Calculated properties

- Sn-Pt-Al compound SnPt23Al8 (space group P4/mmm): SOGGA density of states within about 0.4 eV of the Fermi energy 0.435 states/eV per atom
- Sc3RhPt3 (space group R-3), Zr substituting for Sc, 8.33% Zr: HSE12s density of states within about 0.4 eV of the Fermi energy 0.397 states/eV per atom
- L12 Ni3Sn, W_Ni center, substituted fraction x = 1/24: rev-vdW-DF2 density of states within about 0.4 eV of the Fermi energy 0.753 states/eV per atom
- Ti5Si3 (space group I4/mcm), Sn substituting for Si (10-fold site), 1 in 12: HSE12s density of states within about 0.4 eV of the Fermi energy 0.807 states/eV per atom
- Zr-Nb-Pd compound Zr2Nb2Pd (space group I4/mmm), neutral V_Zr center, supercell size: 25 atoms: mBEEF density of states within about 0.4 eV of the Fermi energy 0.926 states/eV per atom
- BaPtP2 (barium platinum phosphide) (space group P2/m): vdW-DF2 density of states within about 0.4 eV of the Fermi energy 0.123 states/eV per atom
- Ir2PdSi2 (iridium palladium silicide) (space group P4/mbm), neutral V_Pd center, supercell size: 40 atoms: r²SCAN density of states within about 0.4 eV of the Fermi energy 0.305 states/eV per atom
- Co2FeIn (space group Immm): r²SCAN+rVV10 density of states within about 0.4 eV of the Fermi energy 0.637 states/eV per atom, spin polarization near EF -46.69 %, largest on-site spin moment 3.054 Bohr magnetons